First-principles data

Within r²SCAN, an O atom (bonded to 1 In, 1 Ga and 1 Zn at 1.83 to 2.11 Å) in In-Ga-Zn oxide (amorphous, 2:1:2 metal atomic ratio) (defect-free quenched configuration #6) (remark: such values missed their lab check; a learned potential made the glass) is found to have a quadrupole coupling C_Q of ¹⁷O of 4.52 MHz and a field-gradient asymmetry η of 0.54. Within HSE06 on r²SCAN geometries, an O atom (bonded to 3 In; 3.39 Å from the defect) at an O vacancy (charge +2; the missing O was bonded to 1 In and 2 Zn; nearest metals Zn at 2.0 Å, Zn at 2.1 Å, In at 2.3 Å, Zn at 3.2 Å and In at 3.6 Å) in amorphous In-Zn mixed oxide with a molar In-to-Zn ratio of 5:1 (remark: such values missed their lab check; a learned potential made the glass) is found to have a quadrupole coupling C_Q of ¹⁷O of 4.97 MHz. An O atom (bonded to 2 Ga and 1 Zn; 3.61 Å from the defect) at an O vacancy with one H 2.4 Å away (charge -1; as H on metal; the missing O was bonded to 1 Ga and 2 Zn; the metals nearest to the vacant site are Ga at 1.4 Å, Zn at 1.6 Å, Zn at 1.7 Å, Ga at 3.3 Å and Ga at 3.4 Å) in amorphous Ga-Zn mixed oxide with a molar Ga-to-Zn ratio of 1:1 was studied in HSE06 on r²SCAN geometries (remark: such values missed their lab check; a learned potential made the glass; metals trap two of the electrons), where its quadrupole coupling C_Q of ¹⁷O equals 5.53 MHz. An O atom (bonded to 2 In and 1 Ga at 1.85 to 2.12 Å) in amorphous In-Ga-Zn oxide (In:Ga:Zn = 1:2:1) (defect-free, quenched sample 5) was studied in r²SCAN (remark: such values missed their lab check; a learned potential made the glass), where its quadrupole coupling C_Q of ¹⁷O equals -3.47 MHz and its field-gradient asymmetry η equals 0.85.